Calculated properties

* Ni5Ga2Sb [I4/mmm]: DFT (r2SCAN) heat of formation -0.23 eV atom⁻¹
* monoclinic Gd1 O2 [C2/m, monoclinic]: DFT (r2SCAN) largest single-site spin moment (m_max) 6.916 μ_B
* InCrGaF6 [C2], neutral In interstitial, 27-atom cell: DFT (r2SCAN) net spin magnetization integrated over the cell 11 μ_B, largest single-site spin moment (m_max) 3.227 μ_B
* cubic Sc7 Y1 [Fm-3m, cubic]: DFT (r2SCAN) cell parameter a 9.404 Å